Simulation summary

gaseous RhCp(PF3), name: (cyclopentadienyl)(trifluorophosphine)rhodium by G0W0@ωB97X-D3(BJ)//ωB97X-D3(BJ) (remark: not checked against measurements; a ground state's spin is unsure) => vertical ionization energy from occupied level 19 (counted from the HOMO, degenerate levels as one) 22.9 eV, vertical ionization energy from occupied level 20 (counted from the HOMO, degenerate levels as one) 27.2 eV, vertical ionization energy from occupied level 21 (counted from the HOMO, degenerate levels as one) 37.6 eV, vertical ionization energy from occupied level 22 (counted from the HOMO, degenerate levels as one) 39.1 eV